Computed values

hexagonal MoC (P-6m2), vacancy-mediated migration of rhodium, occupying the Mo lattice site, associated with a missing Mo atom by optB86b-vdW on r²SCAN geometries (remark: not checked against measurements; activation energies built on it missed their lab check) -> migration barrier within the (001) plane 3.39 eV, upper bound on the migration barrier for three-dimensional diffusion 3.48 eV, maximum saddle-point energy of the dopant-moving jumps, with the lowest dopant–vacancy pair as zero 3.39 eV
β-Si3N4 (P63/m), Bi on Si's site, charge -1, Bi relaxed off the site, like an interstitial beside a vacancy by r2SCAN -> minimum bismuth–nitrogen separation within the combined coordination environment of Bi and its starting site 2.16 angstrom, radial force constant for the shortest Bi–N contact (counting N atoms neighbouring Bi or its unrelaxed site) 11.2 eV/Å², Bi–N distance for the 2nd to 3rd nearest N atoms among the neighbors of Bi and of its initial site 2.19 angstrom, k_stretch(Bi–N) for the 2nd–3rd nearest N neighbouring Bi or its starting site 9.5 eV/Å², d(Bi–N) for the 4th closest N atom among the neighbours of Bi and of its initial site 3.63 angstrom, longitudinal spring constant between bismuth and its 4th nearest nitrogen atom among the neighbors of its relaxed and initial positions -0.9 eV/Å²